Computed values

When ordered Pb-for-Mo substitution (1 per 16 Mo sites) in Mo [No. 229] (uncharged Mo15Pb ordered cell, symmetry Pm-3m, pulled along [100] under uniaxial stress) is calculated with r2SCAN, the bond length d of the most stretched Mo–Mo pair at a tensile strain of 0% is 3.263 Å, the bond length d of the most stretched Mo–Mo pair at a tensile strain of 1% is 3.301 Å, the bond length d of the most stretched Mo–Mo pair at a tensile strain of 2.5% is 3.358 Å, the bond length d of the most stretched Mo–Mo pair at a tensile strain of 5% is 3.458 Å, the bond length d of the most stretched Mo–Mo pair at a tensile strain of 7.5% is 3.562 Å and the bond length d of the most stretched Mo–Mo pair at a tensile strain of 10% is 3.667 Å.